Computed values

4H-SiC [P63mc], B on C's site next to interstitial O, 4H polytype, charge -1, Cs symmetry, local vibrational mode: the 2nd highest of 2 / RPBE at r2SCAN's lattice (remark: may lie within the host's longitudinal optical band) / harmonic wavenumber: 962 cm-1
zircon-type HfO4Si, antisite Si on the Hf sublattice, charge 0, Cs symmetry, local vibrational mode: the 2nd highest of 4, mostly of atoms other than the defect's Si, in a phonon gap / r2SCAN (remark: its lab check passed, but had no case like this; the structure may be metastable in r2SCAN) / harmonic wavenumber: 816 cm-1
sapphire (Al2O3), H in an interstitial position adjacent to H in an interstitial position, charge 0, Ci symmetry, local vibrational mode: the 4th highest of 5, mainly a rattling of the whole H2 molecule / r2SCAN / harmonic wavenumber: 1150 cm-1
a-SiO2 with 4.1 surface OH sites per nm², band of the antisymmetric C-H stretch of CH3 bonded to N (the higher in wavenumber of 2 such; 4 modes per cell) at the reacting site after the step O-H* + SiMe2(NMe2)2 → O-SiMe(NMe2)2* + CH4, in-plane cell area of 1.5 nm² / r2SCAN+rVV10 (remark: such values missed their lab check in r2SCAN+rVV10; one small patch, and a learned potential made the glass; the product may have lower forms) / harmonic wavenumber (intensity-weighted mean): 3110 cm-1 / anharmonic wavenumber (Morse estimate): 2979 cm-1 / harmonic wavenumber with D in place of H: 2303 cm-1
MgO, Na at the Mg position adjacent to B at the Mg position, charge 0, Cs symmetry, local vibrational mode: the 2nd highest of 4 / RPBE at r2SCAN's lattice (remark: its lab check passed, but had no case like this) / harmonic wavenumber: 1072 cm-1
gaseous SbHCl⁻, singlet, anion of: chlorohydridoantimony / ωB97X-D3(BJ) / harmonic wavenumber (mode 1 of 3 in ascending order): 296 cm-1 / harmonic wavenumber (mode 2 of 3 in ascending order): 603 cm-1 / harmonic wavenumber (mode 3 of 3 in ascending order): 1897 cm-1
hydroxylated monoclinic HfO2(-111) slab carrying 2.3 bridging and 2.3 terminal OH groups per square nanometer, band of the bend of OH bonded to Hf (one mode per cell) at the reacting site before the step O-H* + Hf(OMe)4 → O-Hf(OMe)3* + MeOH, in-plane cell area of 1.3 nm² / r2SCAN+rVV10 (remark: such values missed their lab check in r2SCAN+rVV10) / harmonic wavenumber: 693 cm-1
OH/H-terminated Ge(100)-(2×1) (one of each per dimer, all OH on the same side of the dimer row), band of the antisymmetric deformation of CH3 bonded to Si (6 modes per cell) at the reacting site after the step O-H* + SiMe3(NMe2) → O-SiMe3* + HNMe2, in-plane cell area of 1.3 nm² / PBEsol (remark: the product may have lower forms) / harmonic wavenumber (intensity-weighted mean): 1379 cm-1